Calculated properties

Task: estimate the DFT-PBEsol result for YRu2GeP in I4mm, tetragonal.
Answer: formation energy -0.94 eV per atom

Q: What does PET-MAD-S 1.6 (machine-learned potential) give for Pb5S3Se2 in Immm?
A: The formation energy is -0.69 eV per atom.

Task: estimate the DFT-PBEsol result for C3H9Br2IO in C2/c, monoclinic.
Answer: formation energy -0.31 eV per atom

Q: What does MACE-MPA-0 (machine-learned potential) give for RuCo6Ni2 in Immm, orthorhombic?
A: The formation energy is 0.08 eV per atom.

Task: estimate the BLYP result for NaMgSbCl6 in P312.
Answer: formation energy -1.70 eV per atom

Q: What does r2SCAN+D3(BJ) give for LaFCl2 in P6_3/mmc, hexagonal?
A: The formation energy is -3.39 eV per atom.

Q: What does TM give for Ca2LaInS4 in Imma, orthorhombic (Imma-ordered, unlike-pair fraction 62%) (remark: doubtful: it includes the strain energy of another functional's geometry)?
A: The formation energy is -1.79 eV per atom.

Q: What does BEEF-vdW give for Ba2LuBiO6 in Fm-3m?
A: The formation energy is -2.52 eV per atom.

Q: What does optB88-vdW give for germanium(IV) selenide in P6_3/mmc, hexagonal (remark: doubtful: it includes the strain energy of another functional's geometry)?
A: The formation energy is 0.06 eV per atom.
Measurements on GeSe2 (phase not stated) find a formation enthalpy of -90 kJ/mol (298 K).

Task: estimate the WC result for Cd3HgS2Te2 in Pmm2, orthorhombic (remark: doubtful: it includes the strain energy of another functional's geometry).
Answer: formation energy -0.39 eV per atom

Task: estimate the DFT-r2SCAN result for Zn4CdS3Se2 in R3m, rhombohedral.
Answer: formation energy -0.60 eV per atom

Task: estimate the r2SCAN+rVV10 result for CdBe4S2Se3 in Imm2, orthorhombic.
Answer: formation energy -0.96 eV per atom

Task: estimate the AM05 result for HfRhCoGa in F-43m, cubic (remark: doubtful: it includes the strain energy of another functional's geometry).
Answer: formation energy -0.69 eV per atom

Task: estimate the DFT (LDA) result for Ni4Rh5Zn in P4/mmm, tetragonal (remark: doubtful: it includes the strain energy of another functional's geometry).
Answer: formation energy 0.07 eV per atom

Q: What does DFT-PBEsol give for MgAg2GeTe4 in I-42m?
A: The formation energy is -0.21 eV per atom.

Task: estimate the PET-OMat-S (machine-learned potential) result for PbSn2Te3 in P-3m1, trigonal.
Answer: formation energy -0.33 eV per atom

Task: estimate the RPA@r2SCAN result for W2IrPt in Pmmm, orthorhombic.
Answer: formation energy -0.25 eV per atom

Q: What does rev-vdW-DF2 give for MgGeO2 in I4mm, tetragonal?
A: The formation energy is -1.93 eV per atom.

Task: estimate the DFT-PBEsol result for PtTeO in P4/mmm.
Answer: formation energy -0.01 eV per atom

Q: What does DFT (LDA) give for InB2NSb2 in P3m1, trigonal?
A: The formation energy is 0.12 eV per atom.

Task: estimate the DFT-PBEsol result for Ba2Ca2PBiS in I4mm, tetragonal.
Answer: formation energy -1.28 eV per atom

Q: What does DFT-HSE06 give for Ge4STe3 in R3m, rhombohedral?
A: The formation energy is -0.06 eV per atom.

Q: What does DFT-PBEsol give for Ru7RhNi2 in P3m1, trigonal?
A: The formation energy is 0.06 eV per atom.

Task: estimate the DFT-r2SCAN result for TaRu in Cmcm.
Answer: formation energy -0.27 eV per atom

Q: What does r2SCAN+D3(BJ) give for InGaAl4Sb4P2 in Cm?
A: The formation energy is -0.29 eV per atom.

Q: What does DFT-r2SCAN give for RbLi2CrO4 in I-42m, tetragonal (ferromagnetic)?
A: The formation energy is -2.07 eV per atom.

Task: estimate the GAM result for MgBe2Zn2S5 in R3m.
Answer: formation energy -0.62 eV per atom

Task: estimate the DFT-PBEsol result for Ir2NbVO8 in Pmmm.
Answer: formation energy -1.69 eV per atom

Q: What does r2SCAN+D3(BJ) give for C2H6Se6 in P2_1/c, monoclinic?
A: The formation energy is 0.24 eV per atom.

Q: What does TM give for Sn3Si5C6Ge2 in P3m1, trigonal (remark: doubtful: it includes the strain energy of another functional's geometry)?
A: The formation energy is 0.29 eV per atom.

Task: estimate the DFT-r2SCAN result for BeNa2F4 in I-42m, tetragonal.
Answer: formation energy -3.17 eV per atom

Q: What does MACE-MPA-0 (machine-learned potential) give for AuAlO2 in R3m, rhombohedral (remark: doubtful: it relaxed to a cell whose proportions differ from the given one's by over 8%)?
A: The formation energy is -1.54 eV per atom.